Calculated properties

the gas-phase formation of Ga(NH2)3 and C2H6 from Ga(C2H5)(NH2)2 and NH3 by protonolysis was studied in r²SCAN-D4//ωB97X-D3(BJ) (remark: the same calculation in ωB97M-V missed its lab check on activation energies), where its activation enthalpy at 298 K (from separated reactants, singlet path) equals 87.5 kJ/mol.
the gas-phase protonolysis Al(CH3CH(CH3)O)(CH3)2 + HI → Al(CH3CH(CH3)O)(CH3)I + CH4 was studied in PBE0-D3(BJ)//ωB97X-D3(BJ) (remark: the same calculation in ωB97M-V missed its lab check on activation energies), where its activation enthalpy at 298 K (from separated reactants, singlet path) equals -3.3 kJ/mol.
Within ωB97M-V//ωB97X-D3(BJ), the gas-phase formation of RuH2Cl2 and HCl from RuHCl3 and H2 by protonolysis (remark: this method missed its lab check on activation energies; a ground state's spin is unsure) is found to have an activation enthalpy at 298 K (from separated reactants, singlet path) of 57.6 kJ/mol.
the gas-phase ligand exchange Sb(N(CH3)2)3 + AlH3 → SbH(N(CH3)2)2 + AlH2(N(CH3)2) was studied in ωB97M-V//ωB97X-D3(BJ) (remark: not checked against measurements), where its activation enthalpy at 298 K (from separated reactants, singlet path) equals -82.5 kJ/mol.
Within ωB97M-V//ωB97X-D3(BJ), the gas-phase protolysis Co(CH2CHCH2)(CO)3 + CH3CH(CH3)OH → Co(CH3CH(CH3)O)(CO)3 + CH3CHCH2 (remark: this method missed its lab check on activation energies) is found to have an activation enthalpy at 298 K (from separated reactants, triplet path) of 97.2 kJ/mol.
Within r²SCAN-D4//ωB97X-D3(BJ), the gas-phase abstraction Ru(MeCp)2 + CH3 → Ru(cyclo[C(CH2)CHCHCHCH])(MeCp) + CH4 (remark: the same calculation in ωB97M-V missed its lab check on activation energies) is found to have an activation enthalpy at 298 K (from separated reactants, doublet path) of 23.7 kJ/mol.
the gas-phase formation of BI3 and CH4 from BI2CH3 and HI by protonolysis was studied in PBE0-D3(BJ)//ωB97X-D3(BJ) (remark: the same calculation in ωB97M-V missed its lab check on activation energies), where its activation enthalpy at 298 K (from separated reactants, singlet path) equals 93.2 kJ/mol.
the gas-phase protolysis Ni(CH2CHCH2)Cp + CH3CH2OH → Ni(CH3CH2O)Cp + CH3CHCH2 was studied in r²SCAN-D4//ωB97X-D3(BJ) (remark: the same calculation in ωB97M-V missed its lab check on activation energies), where its activation enthalpy at 298 K (from separated reactants, triplet path) equals 69.9 kJ/mol.